Task: estimate the r2SCAN+rVV10 result for Tl<sub>4</sub>Ru<sub>2</sub>OCl<sub>10</sub> (space group I4/mmm).
Answer: enthalpy of formation -1.10 eV/atom